With B1WC, we obtain for monoclinic Al1 In1 N4 Sc2 (C2/m, monoclinic) (-2.4% axial strain in the [100] direction) a computed smallest direct gap of 3.074 eV.